Calculations on rhombohedral Cd3Se4Te4Zn5 (space group R3m, no. 160) (-1.5% uniaxial strain along [0001]) with PET-OMAD-S (machine-learned potential) yield an energy relative to the unstrained cell of 1.379 meV/atom and a uniaxial stress, positive in tension of -1.092 GPa.
Calculations on cubic Cs4NbO12Ta3 (space group Im-3m, no. 229) with GGA-PBEsol yield a volume of 13.7 Å³ per atom.
With r²SCAN, we obtain for tetragonal Fe4Ni5 (space group I4/m, no. 87) (at 10 GPa) a density of states within about 0.2 eV of the Fermi level of 0.792 states/eV per atom, a spin polarisation near the Fermi level of -63.08 % and a largest spin moment on one atom of 2.862 μB.
With r²SCAN, we obtain for Y4PtGa3 (space group Imm2) (at 0.5 GPa) a longest distance from Pt to its first shell of neighbours of 3.034 Å and a change in volume of -0.631 %.